DFT results

[r2SCAN+rVV10] polar o-HfO₂ with 6.25% of the cations replaced by La and 1.56% of the O sites left vacant as compensation, coherent with the (111) plane of the polar phase at +1% biaxial strain, in its own most stable orientation, one SQS supercell (Hf₃₀La₂O₆₃): effective coordination number of La = 6.5, mean bond length of La = 2.397 Å, effective coordination number of Hf = 6.6, mean bond length of Hf = 2.135 Å, effective coordination number of O = 3.3, mean bond length of O = 2.140 Å